With DFT-r2SCAN, we obtain for Sc₁₇OsMo₃O₃₆ [P1] (remark: the magnetic order is undecided) a max. atomic moment of 1.19 Bohr magnetons, a net magnetization of 0.02 T and an energy of the lowest non-ferromagnetic order relative to the ferromagnetic state of 1 meV per magnetic atom. Calculations on SmAlO3 [Pnma] with DFT-r2SCAN (remark: 4f moments left out) yield a magnetic moment of 0.00 μB per atom. With r2SCAN+rVV10, we obtain for SmTaB₄ [P6/mmm] (remark: 4f moments left out) a magnetic moment of 0.00 μB per atom. With DFT-r2SCAN, we obtain for TaNi₅ [Cmmm] a density ρ of 11.43 g/cm³, an E_hull (compound itself excluded from the hull) of 28 meV per atom, an E_coh per atom of 5.40 eV per atom and a D(EF) of 0.72 per eV per atom.